Formula	Symmetry	System	Theory	Result	experimental value
chalcopyrite P₂SnZn	-	-	GGA-PBEsol	lattice constant a 5.622 Å; lattice constant c 11.28 Å; density 4.583 g/cm³; mean distance to the nearest neighbour 2.400 Å	a = 5.651, c = 11.302 Å (chalcopyrite, ordered, X-ray diffraction), density = 4.52 g/cm³ (chalcopyrite, 298 K, X-ray)
YScSi2O7	C2	+2.4% biaxial strain in the (001) plane	r²SCAN	lattice constant a 6.877 Å; lattice constant b 8.888 Å; lattice constant c 4.579 Å; density 3.670 g/cm³; mean distance to the nearest neighbour 1.732 Å; shortest distance from Sc to its first shell of neighbours 2.139 Å	-
Nb₃Sn	Pm3̄m, cubic	-1% biaxial strain in the (111) plane	r²SCAN	lattice constant a 4.196 Å; density 8.937 g/cm³; mean distance to the nearest neighbour 2.948 Å; shortest distance from Nb to its first shell of neighbours 2.948 Å; longest distance from Nb to its first shell of neighbours 2.985 Å; strain normal to the (111) plane 0.848 %	unstrained Nb3Sn (Cr3Si type, Pm-3n): density = 8.92 g/cm³ (from X-ray cell, X-ray density)
LiBSe2	P3m1	+1.5% biaxial strain in the (0001) plane	LDA	lattice constant a 3.558 Å; lattice constant c 6.423 Å; density 4.143 g/cm³; mean distance to the nearest neighbour 2.089 Å; shortest distance from Se to its first shell of neighbours 1.895 Å; longest distance from Se to its first shell of neighbours 2.238 Å	-